At the HSE06 ΔSCF on r2SCAN+rVV10 geometries level, an N atom (bonded to H and 2 Si, and to Al of the surface) of intact adsorbed SiMe3(NHSiMe3) on clean (0001)-oriented α-Al2O3 surface (coverage 0.73 per nm²) (remark: its lab check passed, but had no case like this) shows a N 1s core ionization energy (relative to the vacuum level of the surface with no adsorbate, calibrated using one experimental peak) of 404.42 eV.
At the PBEsol ΔSCF on r2SCAN+rVV10 geometries level, an N atom (in a molecule with no bond to the surface; bonded to 2 C; accepting an H bond from O) of intact adsorbed imidazole on OH-terminated amorphous SiO2 (4.1 OH nm⁻²) (coverage 0.69 per nm²) (remark: its lab check passed, but had no case like this; one small patch, and a learned potential made the glass; the surface is metastable, as it has a lower form) shows a N 1s core ionization energy (relative to the vacuum level of the surface with no adsorbate, calibrated using one experimental peak) of 404.68 eV.
At the r2SCAN ΔSCF on r2SCAN+rVV10 geometries level, an N atom (in C8H24N4Ta; bonded to 2 C and Ta; N-C 1.44 Å, N-Ta 2.07 Å) of reacted Ta(NMe2)5 (split into C8H24N4Ta (on Ru) and C2H6N (on Ru)) on adsorbate-free Ru (0001) facet (coverage 0.99 per nm²) (remark: its lab check passed, but had no case like this; other products may be lower; the hole is probably overscreened in this small cell; a charge-transfer final state, so the main line may lie higher) shows a N 1s core-level binding energy (CLBE, Fermi-level reference, aligned to one measured peak) of 397.97 eV.
According to r2SCAN ΔSCF on r2SCAN+rVV10 geometries, a surface N atom (bonded to 2 Si, and to Mg of the adsorbate; 1.5 Å below the adsorbate-free surface's top heavy atom) beside the adsorbed product of the step N-H* + MgCp2 → N-Mg(C5H5)* + CpH on β-Si3N4 (0001) facet functionalized with NH2 at 6.0/nm² and NH at 6.0/nm² (coverage 0.67 per nm²) (remark: its lab check passed, but had no case like this; the product may have lower forms) has a N 1s core ionization energy (relative to the vacuum level of the surface with no adsorbate, calibrated using one experimental peak) of 399.21 eV, a binding energy offset of the nitrogen 1s photoemission peak from the substrate's own peak of -1.21 eV, a N 1s XPS shift due to initial-state effects, measured from the substrate's own peak of -1.28 eV and a relaxation contribution to the N 1s chemical shift with respect to the substrate peak of 0.07 eV.